Crystal & Case & Functional & Remark & Result \\
\hline
a-Si$_3$N$_4$ slab terminated by NH$_2$ (4.3 nm⁻²) and NH (4.3 nm⁻²) & reaction Co(CO)3(NO) → Co(CO)2(NO)* + CO, in-plane cell area 1.16 nm², pressure of the gas 10 Pa & transition-state theory on ωB97M-V//r2SCAN+rVV10 & r2SCAN+rVV10 missed its lab check on sticking probabilities; its edge-sharing tetrahedra may be unusually reactive; its electronic state is in doubt; one patch of a glass that a learned potential made; the adsorbed and transition states count from slightly different forms of the surface; the slab has a lower form & log₁₀ of the net reaction rate per surface site (s⁻¹) at 150 °C, side reactions ignored -5.1; log₁₀ of the net reaction rate per surface site (s⁻¹) at 250 °C, side reactions ignored -4.2; log₁₀ of the net reaction rate per surface site (s⁻¹) at 350 °C, side reactions ignored -3.5; log₁₀ of the net reaction rate per surface site (s⁻¹) at 450 °C, side reactions ignored -3.0 \\
a-SiO$_2$ with a surface OH coverage of 4.1 per nm² & reaction O-[C3H9Si]* + AlCl3 → O-AlCl2* + [C3H9Si]Cl at a full inhibitor layer of (dimethylamino)trimethylsilane (bound by SiMe3(NMe2) + H* → SiC3H9* + C2H7N; 2.8 per nm²), less one molecule per cell,, in-plane cell area 1.45 nm², pressure of the gas 10 Pa & transition-state theory on optB88-vdW//r2SCAN+rVV10 & not checked against measurements; one patch of a glass that a learned potential made; the slab has a lower form; with estimated vibrations & log₁₀ of the net reaction rate per surface site (s⁻¹) at 150 °C, side reactions ignored -5.4; log₁₀ of the net reaction rate per surface site (s⁻¹) at 250 °C, side reactions ignored -2.0; log₁₀ of the net reaction rate per surface site (s⁻¹) at 350 °C, side reactions ignored -1.1 \\
bare Ru(0001) & reaction [C2H3O2]* + HfCp(NMe2)3 → NMe2* + [C2H3O2]Hf(C5H5)(NMe2)2* (HfCp(NMe2)3 = (cyclopentadienyl)tris(dimethylamido)hafnium) at a full inhibitor layer of acetic acid (bound by AcOH → C2H3O2* + ½ H2; 7.6 per nm²), 1.57 nm² cell, gas at 10 Pa & transition-state theory on r2SCAN+rVV10 & not checked against measurements; from a constrained structure, not a true saddle; the final products' energy is unknown; with estimated vibrations & log₁₀ of the net reaction rate per surface site (s⁻¹) at 150 °C, side reactions ignored -63.9; log₁₀ of the net reaction rate per surface site (s⁻¹) at 250 °C, side reactions ignored -53.0; log₁₀ of the net reaction rate per surface site (s⁻¹) at 350 °C, side reactions ignored -45.6 \\
amorphous HfO2 with 6.7 OH per nm² & reaction C3H7O* + H* → iPrOH at a full inhibitor layer of isopropanol (bound by iPrOH + OH* → C3H7O* + H2O; 5.0 per nm²), 1.19 nm² cell & transition-state theory on rev-vdW-DF2//r2SCAN+rVV10 & r2SCAN+rVV10 missed its lab check on layers' densities and losses; one patch of a glass that a learned potential made; the loss may only thin the layer & log₁₀ of the net reaction rate per surface site (s⁻¹) at 150 °C, side reactions ignored 7.9; log₁₀ of the net reaction rate per surface site (s⁻¹) at 250 °C, side reactions ignored 9.4; log₁₀ of the net reaction rate per surface site (s⁻¹) at 350 °C, side reactions ignored 10.1; log₁₀ of the net reaction rate per surface site (s⁻¹) at 450 °C, side reactions ignored 10.5 \\